First-principles data

Pb2TiSnO6 [Pmm2, No. 25], under +3.6% shear between [010] and [001] by DFT-PBEsol → computed smallest direct gap 2.170 eV